{"compound": "BiCu2Y5", "space_group": "I4/mcm", "method": "r2SCAN meta-GGA", "resistivity times mean free path along worst axis [×10⁻¹⁶ Ω m²]": 28.1}
{"compound": "cerium fluorosulfide", "space_group": "P4/nmm", "method": "HSE06 hybrid DFT", "calculated band gap [eV]": 2.02, "measured": "optical gap = 2.3 eV (tetragonal, PbFCl type, diffuse reflectance)"}
{"compound": "Li3MnO8P2", "space_group": "C2/c", "method": "r2SCAN+U", "electrons per atom (filled shells, Mn 3d)": 4.9, "band centre from the valence band top (filled shells, Mn 3d) [eV]": -3.53, "electrons per atom (filled shells, P 3p)": 1.1, "band centre from the valence band top (filled shells, P 3p) [eV]": -5.57, "electrons per atom (filled shells, O 2p)": 5.1, "band centre from the valence band top (filled shells, O 2p) [eV]": -3.28}
{"compound": "NH4NiGa2(PO4)3·2H2O", "space_group": "C2/c", "method": "r2SCAN+U", "field gradient Vzz (N) [×10²¹ V/m²]": -0.98, "field gradient's asymmetry (N)": 0.83, "quadrupole coupling size (N) [MHz]": 0.485, "highest NQR line (N) [MHz]": 0.465, "field gradient Vzz (Ni) [×10²¹ V/m²]": 0.49, "field gradient's asymmetry (Ni)": 0.75}
{"compound": "NiRu3Y2", "space_group": "R-3m", "system": "99Ru Mössbauer spectrum", "method": "r2SCAN meta-GGA", "isomer shift against Ru metal (Ru) [mm/s]": 0.18, "quadrupole coupling (Ru) [mm/s]": 0.29, "field gradient Vzz (Ru) [×10²¹ V/m²]": 3.72, "field gradient's asymmetry (Ru)": 0.08}
{"compound": "BrClCs2F8", "space_group": "Immm", "method": "r2SCAN meta-GGA", "mean Bader basin volume (Cs) [Å³]": 34.7, "mean Bader basin volume (Br) [Å³]": 20.1, "mean Bader basin volume (Cl) [Å³]": 13.6, "mean Bader basin volume (F) [Å³]": 15.5}
{"compound": "C5H8O5Zn", "space_group": "P21/c", "method": "r2SCAN+rVV10 shifted to the HSE06 gap", "refractive index at long wavelengths": 1.61, "electronic permittivity": 2.58, "refractive index at 589 nm": 1.62, "birefringence at long wavelengths": 0.113, "birefringence at 589 nm": 0.119, "Abbe number": 61}
{"compound": "Br9GeMn2Rb3", "space_group": "P-3m1", "method": "r2SCAN+U+rVV10", "magnetic moment [μB per atom]": 0.00}
{"compound": "K3Ce3TiSe8", "space_group": "R-3m", "method": "r2SCAN+rVV10", "mean Bader charge (K) [e]": 0.81, "mean Bader charge (Ce) [e]": 1.80, "mean Bader charge (Ti) [e]": 1.80, "mean Bader charge (Se) [e]": -1.20}
{"compound": "Ba3Pd8Ag", "space_group": "R3m", "method": "r2SCAN meta-GGA", "mean Bader charge (Ba) [e]": 1.20, "mean Bader charge (Pd) [e]": -0.46, "mean Bader charge (Ag) [e]": 0.06}
{"compound": "Sn2VF6", "space_group": "P-3m1", "method": "r2SCAN+U", "mean Bader charge (Sn) [e]": 1.59, "mean Bader charge (V) [e]": 1.66, "mean Bader charge (F) [e]": -0.81}
{"compound": "C2RhY", "space_group": "Amm2", "method": "r2SCAN meta-GGA", "mean interband ε2 from 800 to 2500 nm": 12}
{"compound": "Te2V3", "space_group": "I4/mmm", "method": "r2SCAN+rVV10", "magnetic moment [μB per atom]": 0.17}
{"compound": "Er2HfS5", "space_group": "Pnma", "method": "r2SCAN meta-GGA", "field gradient Vzz (Hf) [×10²¹ V/m²]": -10.1, "field gradient's asymmetry (Hf)": 0.86, "quadrupole coupling size (Hf) [MHz]": 825, "highest NQR line (Hf) [MHz]": 163}
{"compound": "Al2Pd2Zn3", "space_group": "C2/m", "method": "r2SCAN meta-GGA", "states at the Fermi level per eV per atom of its element (Pd 4d)": 0.11, "states at the Fermi level per eV per atom of its element (Zn 3d)": 0.004, "states at the Fermi level per eV per atom of its element (Al 3p)": 0.21}
{"compound": "Ag3In8Zn", "space_group": "Pm-3m", "method": "r2SCAN meta-GGA", "nearest neighbours (Zn–In) [Å]": 2.84, "nearest neighbours (Ag–In) [Å]": 2.87}
{"compound": "Ca3O12Ru4Sr", "space_group": "Pm", "method": "r2SCAN meta-GGA", "resistivity times mean free path along worst axis [×10⁻¹⁶ Ω m²]": 27.9, "spin polarisation of current [%]": -100}
{"compound": "Ag2CaF8Ir", "space_group": "P2/m", "method": "r2SCAN meta-GGA", "nearest neighbours (Ir–F) [Å]": 1.94, "nearest neighbours (Ca–F) [Å]": 2.25, "nearest neighbours (Ag–F) [Å]": 2.33}
{"compound": "AsHgS2", "space_group": "C2", "method": "r2SCAN+rVV10", "field gradient Vzz (As) [×10²¹ V/m²]": -18.2, "field gradient's asymmetry (As)": 0.56, "quadrupole coupling size (As) [MHz]": 137, "highest NQR line (As) [MHz]": 71.9}
{"compound": "InKRb2Sb2", "space_group": "Ibam", "method": "r2SCAN+rVV10 shifted to the HSE06 gap", "refractive index at long wavelengths": 2.74, "electronic permittivity": 7.51, "refractive index at 589 nm": 3.20, "birefringence at long wavelengths": 0.162, "birefringence at 589 nm": 0.463, "onset of direct absorption at 1 per μm [eV]": 1.52}
{"compound": "Mn5NiO12", "space_group": "C2/m", "method": "HSE06 hybrid DFT", "calculated band gap [eV]": 2.85}
{"compound": "AuH3Rb4", "space_group": "Pmmm", "method": "r2SCAN+rVV10", "mean Bader charge (Rb) [e]": 0.78, "mean Bader charge (Au) [e]": -0.79, "mean Bader charge (H) [e]": -0.77}
{"compound": "Cu2Ti3Sb(PO4)6", "space_group": "R3", "method": "r2SCAN+U", "calculated least direct gap [eV]": 0.61, "calculated band gap with spin-orbit coupling [eV]": 0.60}
{"compound": "RbS3V", "space_group": "Cmc21", "method": "r2SCAN+rVV10", "hole mass (along a) [m_e]": 1.4, "hole mass (along b) [m_e]": 1.7, "hole mass (along c) [m_e]": 4.7}